Calculated properties

We ran HSE06 on Ga incorporated on the Al sublattice (Ga_{Al}) in sapphire (Al₂O₃) (charge -1, spin 1/2, about C3 symmetry, nucleus: Al with 6 O at 1.85 to 1.99 Å, 3.37 Å from the atom with the most spin, mean of 3 alike) (remark: this charge is never the stable one) and found that its quadrupole coupling eQVzz/h of ²⁷Al is -5.34 MHz, its field-gradient asymmetry η is 0.29, its net spin on the atom (in its Voronoi cell) is 0.002 electrons and its net s spin on the atom (in its PAW sphere) is 0.001 electrons.